Cu2ZnCl4 (space group P-42m, no. 111) by DFT-PBEsol → volume 21 Å³/atom
ordered Cs0.25Rb0.5K0.25F (space group Imm2, no. 44) by DFT-r2SCAN → mean electron mass 0.58 m_e
Ba3Y (space group P-6m2, no. 187) by DFT-PBEsol (remark: doubtful) → mean Fermi velocity 1.930 10⁵ m/s
AgNi2Ga (space group P4/mmm, no. 123), keeping the PdNi2Ga lattice by DFT-PBEsol → net moment 0.0 μB/atom
L21 MnFe2Si, +1.6% biaxial strain parallel to (110), zero out-of-plane strain by PET-OMat-S (machine-learned potential) → lowest optical phonon at the zone centre (negative if imaginary) 240.7 cm⁻¹
CsZnInBr4Cl2 (space group C2, no. 5) by DFT (LDA) → volume 33 Å³/atom
La2Mn2O3Te2 (space group I4/mmm, no. 139), -2.4% biaxial strain parallel to (100), zero out-of-plane strain by DFT-r2SCAN → largest spin moment on one atom 4.076 μB, energy relative to the unstrained cell 13.02 meV/atom, mean in-plane stress, positive in tension -4.572 GPa
TiMoGe2 (space group Imm2, no. 44) by WC → density of states within about 0.2 eV of the Fermi level 0.722 states/eV per atom, mean Fermi velocity 3.740 10⁵ m/s
ordered Mg0.4Cd0.6S0.8Se0.2 (space group R3m, no. 160), ε_biax = +1.5% in the (10-10) plane by DFT-r2SCAN → calculated band gap 1.5 eV
HfTi2N (space group Cmmm) by PET-OMat-S (machine-learned potential) → shear modulus (Hill average) 80.04 GPa, Young's modulus (Hill average) 201.6 GPa, Poisson's ratio (Hill average) 0.260, longitudinal speed of sound in a polycrystal 5.541 km/s, transverse speed of sound in a polycrystal 3.157 km/s, elastic Debye temperature 424.6 K
YInSi2O7 (space group C2, no. 5) by DFT-PBEsol → volume 12 Å³/atom
Fe3CoNi2 (space group P4/mmm, no. 123) by EAM (force field) → bulk modulus 140 GPa